DFT results

* IGZO (space group #160), Zr_Zn, 1 out of 7: SOGGA (remark: doubtful: it includes the strain energy of another functional's geometry) substitution energy -2.81 eV
* V2WTaS8 (space group #187), Cl_S (site 4 of 4), 1 out of 24: SevenNet-l3i5 (machine-learned potential) (remark: doubtful: it includes the strain energy of another functional's geometry) substitution energy 0.53 eV
* TiY5N6 (space group #12), P_N (site 1 of 2), 1 out of 18: HSE06 substitution energy 2.01 eV
* ordered Hf0.6Ti0.4N (space group #139), Ta_Hf (site 2 of 2), 1 out of 15: r²SCAN (remark: doubtful) substitution energy 1.53 eV
* VTi2ZrN4 (space group #166), C_N (next to 3 Ti and 3 Zr), 1 out of 16: PBEsol substitution energy 1.83 eV
* AlCuCoTa (space group #216), Rh_Co, 1 out of 8: PET-OMat-S (machine-learned potential) substitution energy -0.63 eV
* Pb4Se3Te (space group Imm2), Sb substituting for Pb (site 2 of 3), 1 in 16: HSE06 (remark: doubtful: it includes the strain energy of another functional's geometry) substitution energy 1.61 eV
* Sn3In4O12 (space group #1), Ga_In (site 3 of 4), 1 out of 8: r²SCAN (remark: doubtful: the cell isn't fully relaxed) substitution energy -0.12 eV
* ScIn3Ga4N8 (space group Pm), O substituting for N (site 8 of 8), 1 in 16: PBEsol substitution energy -1.59 eV
* Ti2CaO4 (space group #63), Cl_O (next to 2 Ca and 3 Ti), 1 out of 24: MACE-MPA-0 (machine-learned potential) substitution energy 4.41 eV
* PdPt3S4 (space group P42/m), P substituting for S, 1 in 16: r²SCAN substitution energy 0.59 eV
* Bi3Ag4Ba2Sb (space group #21), Ge_Bi (5-fold site), 1 out of 9: r²SCAN substitution energy 0.40 eV